Calculated properties

With r2SCAN with HSE06 band edges, we obtain for Al$_{\mathrm{i}}$ in ferroelectric orthorhombic ZrO$_{2}$ (remark: a lower state may be missing; the host's gap may be too narrow; the carriers probably lie mostly on the host's atoms) a charge-state transition level (3+/+) referenced to the VBM of 4.37 eV and a charge-state transition level (3+/+) under the CBM of 1.13 eV.
Calculations on antimony adatom on free-standing single-layer 1T-SnS$_{2}$ with r2SCAN+rVV10 (remark: such values missed their lab check) yield a charge-state transition level (2+/+) referenced to the VBM of 0.28 eV, a charge-state transition level (2+/+) under the CBM of 1.67 eV and a charge-state transition energy E(+2/+1) on the absolute vacuum scale of -6.83 eV.
Calculations on Co$_{\mathrm{Al}}$ in alpha-Al$_{2}$O$_{3}$ (space group R$\bar{3}$c) (most stable geometry for each charge state) with DFT (r2SCAN) (remark: not checked against measurements) yield a charge-state transition level (+/0) referenced to the VBM of 0.83 eV, a pressure coefficient of the (+1/0) transition level relative to the valence band maximum of -1 meV/GPa and a pressure coefficient of the energy separation from the (+1/0) level up to the CBM of 51 meV/GPa.
Calculations on selenium vacancy in free-standing single-layer InSe with r2SCAN+rVV10 + SOC (remark: such values missed their lab check) yield a charge-state transition level (0/-) referenced to the VBM of 1.96 eV, a charge-state transition level (0/-) under the CBM of 0.09 eV, a charge-state transition energy E(0/-1) on the absolute vacuum scale of -4.28 eV, a charge-state transition level (-/2-) referenced to the VBM of 2.70 eV, a charge-state transition level (-/2-) under the CBM of -0.65 eV and a charge-state transition energy E(-1/-2) on the absolute vacuum scale of -3.54 eV.
Calculations on Cl$_{\mathrm{C}}$ in diamond (C) with r2SCAN with HSE06 band edges (remark: the host's gap may be too narrow) yield a charge-state transition level (+/0) referenced to the VBM of 2.62 eV, a charge-state transition level (+/0) under the CBM of 2.67 eV, a charge-state transition level (0/-) referenced to the VBM of 3.75 eV and a charge-state transition level (0/-) under the CBM of 1.55 eV.
With r2SCAN+rVV10 with HSE06 band edges + a hydrogenic model with r2SCAN's band mass, we obtain for interstitial Na in zinc-blende InAs (space group F-43m) (remark: a lower state may be missing; spin-orbit coupling matters here, and is left out; this method missed its lab check) a charge-state transition level (+/0) referenced to the VBM of 0.42 eV and a charge-state transition level (+/0) under the CBM of 0.00 eV.
Calculations on Na$_{\mathrm{Ga}}$ in Al$_{7}$GaN$_{8}$ (space group Cm) (atomically ordered alloy) with DD-RSH-CAM yield a charge-state transition level (-/2-) referenced to the VBM of 2.51 eV and a charge-state transition level (-/2-) under the CBM of 3.48 eV.
With dielectric-dependent range-separated hybrid r2SCAN, we obtain for O2 on Se's site in free-standing monolayer PdSe2 (pentagonal) (remark: such values missed their lab check) a charge-state transition level (0/-) referenced to the VBM of 2.58 eV, a charge-state transition level (0/-) under the CBM of 0.23 eV and a charge-state transition energy E(0/-1) on the absolute vacuum scale of -3.72 eV.
Calculations on Au$_{\mathrm{i}}$ in MgO with hybrid DFT (HSE06) (remark: a lower state may be missing; spin-orbit coupling matters here, and is left out; less sure for a partly filled d or f shell; a charge may not be stable; the host's gap may be too narrow; this method missed its lab check) yield a charge-state transition level (3+/2+) referenced to the VBM of 0.92 eV, a charge-state transition level (3+/2+) under the CBM of 5.62 eV, a charge-state transition level (2+/+) referenced to the VBM of 0.94 eV, a charge-state transition level (2+/+) under the CBM of 5.60 eV, a charge-state transition level (+/0) referenced to the VBM of 5.22 eV and a charge-state transition level (+/0) under the CBM of 1.32 eV.
Calculations on Zn$_{\mathrm{i}}$ in Si$_{2}$CN$_{4}$ (space group Aea2) with r2SCAN with HSE06 band edges (remark: a lower state may be missing; the host's gap may be too narrow) yield a charge-state transition level (2+/0) referenced to the VBM of 2.65 eV and a charge-state transition level (2+/0) under the CBM of 3.12 eV.
Calculations on W$_{\mathrm{Hf}}$ in HfO$_{2}$ (space group Pca2$_{1}$) (most stable geometry for each charge state) with DD-r2SCAN (remark: not checked against measurements) yield a charge-state transition level (+/0) referenced to the VBM of 3.73 eV, a pressure coefficient of the (+1/0) transition level relative to the valence band maximum of 14 meV/GPa and a pressure coefficient of the energy separation from the (+1/0) level up to the CBM of -3 meV/GPa.
Calculations on B on Si's site next to Zn on Si's site in diamond cubic Si (space group Fd-3m) (net spin 0 μB at charge -1 and 1 μB at charge -2) with DD-r2SCAN (remark: the pair isn't bound at some charges) yield a charge-state transition level (-/2-) referenced to the VBM of 0.77 eV and a charge-state transition level (-/2-) under the CBM of 0.38 eV.